formula, system, functional, remark, nuclear quadrupole coupling constant C_Q of ¹⁷O [MHz]
a-In-Ga-O (cation ratio In:Ga = 2:1), "O atom (bonded to 3 In and 1 Ga; 3.36 Å from the defect) at an O vacancy holding two H (charge +2; as one H on metal and a hydroxyl; the missing O was bonded to 1 In and 2 Ga; nearest metals Ga at 1.8 Å, Ga at 2.0 Å, In at 2.6 Å, In at 3.3 Å and In at 3.3 Å)", LAK on r2SCAN geometries, such values missed their lab check; a learned potential made the glass; includes a lasting rearrangement of the glass, -2.04
a-In-Zn-O (cation ratio In:Zn = 1:3), "O atom (bonded to 1 In and 3 Zn; 3.37 Å from the defect) at an O vacancy (charge +2; the missing O was bonded to 2 In and 1 Zn; nearest metals In at 2.4 Å, In at 2.4 Å, Zn at 2.7 Å, Zn at 3.0 Å and Zn at 3.4 Å)", LAK on r2SCAN geometries, such values missed their lab check; a learned potential made the glass, 3.09
a-In-Ga-O (cation ratio In:Ga = 1:2), "O atom (bonded to 2 In and 1 Ga at 1.89 to 2.19 Å), defect-free, quenched sample 5", LAK on r2SCAN geometries, such values missed their lab check; a learned potential made the glass, 3.52
a-In-Ga-O (cation ratio In:Ga = 1:5), "O atom (bonded to 3 Ga at 1.84 to 2.03 Å) (the higher in coupling of 2 such), defect-free, quenched sample 3", r2SCAN with semicore states, such values missed their lab check; a learned potential made the glass, 5.36
a-In–Ga–Zn–O with cation ratio In:Ga:Zn = 4:2:3, "O atom (bonded to 3 In and 1 Zn; to 3 In without the defect; 3.03 Å from the defect) at an O vacancy with one H 3.7 Å away (charge -1; as H on metal; the missing O was bonded to 1 In, 1 Ga and 2 Zn; the metals nearest to the vacant site are Zn at 1.6 Å, In at 2.0 Å, In at 2.2 Å, Zn at 2.3 Å and Ga at 3.0 Å)", HSE06 on r2SCAN geometries, "such values missed their lab check; a learned potential made the glass; it may ionize in a larger cell; metals trap two of the electrons, and in HSE06 such forms are almost never as stable as charge +1", 3.87
a-Ga-Zn-O (cation ratio Ga:Zn = 2:1), "O atom (bonded to 2 Ga and 1 Zn; 1.99 Å from the defect) at interstitial H (charge +1; as a hydroxyl; nearest metals Ga at 2.3 Å, Ga at 2.6 Å, Ga at 2.7 Å, Ga at 3.1 Å and Ga at 3.3 Å)", HSE06 on r2SCAN geometries, such values missed their lab check; a learned potential made the glass; includes a lasting rearrangement of the glass, 4.35
amorphous In-Ga-Zn oxide (In:Ga:Zn = 3:1:2), "O atom (bonded to 2 In and 2 Zn; 2.92 Å from the defect) at an O vacancy holding one H (charge -1; as H on metal; the missing O was bonded to 3 In; nearest metals In at 1.9 Å, In at 2.2 Å, In at 2.2 Å, Zn at 3.5 Å and Zn at 3.5 Å)", LAK on r2SCAN geometries, "such values missed their lab check; a learned potential made the glass; it may ionize in a larger cell; metals trap two of the electrons, and in HSE06 such forms are almost never as stable as charge +1; includes a lasting rearrangement of the glass; the sign means little, as η is near 1", 2.29
a-In–Ga–Zn–O with cation ratio In:Ga:Zn = 1:2:1, "O atom (bonded to 1 In and 2 Ga; 3.17 Å from the defect) at interstitial H (charge -1; as a hydroxyl; nearest metals In at 2.6 Å, In at 2.6 Å, Ga at 2.7 Å, Ga at 2.8 Å and Ga at 3.0 Å)", HSE06 on r2SCAN geometries, "such values missed their lab check; a learned potential made the glass; metals trap two of the electrons, and in HSE06 such forms are almost never as stable as charge +1; includes a lasting rearrangement of the glass", 6.04